Calculated properties

Task: estimate the MACE-MPA-0 (machine-learned potential) result for rhombohedral Sn2Mo3V3 (No. 155).
Answer: compression modulus 174 GPa

Q: What does r²SCAN+D3(BJ) give for monoclinic TiHf2SeS5 (No. 8) (remark: doubtful: the cell and its end members may not have kept one structure)?
A: The enthalpy of mixing ΔH_mix from the C2/m end members Hf2TiS6 and Hf2TiSe6 is 3.327 meV per atom.